Simulation summary

Q: What does r2SCAN give for H_i at the θ-CuAl2 (101)[010] STGB (segregant areal density 1.08 nm^-2) (remark: not checked against measurements; a lower structure of the clean boundary exists)?
A: The segregation energy from the same sort of site in bulk CuAl2 (negative if bound) at the most stable site is -0.14 eV.